## IrSr (space group P6<sub>3</sub>/mmc)
r2SCAN results
real permittivity ε′ at 633 nm: 2.9
ε<sub>2</sub> at 633 nm: 15

## MgY<sub>4</sub>S<sub>2</sub> (space group Cmcm)
r2SCAN+rVV10 results
worst-axis ρ<sub>0λ</sub>: 54.9 ×10⁻¹⁶ Ω m²
spin polarization of the current: 20 %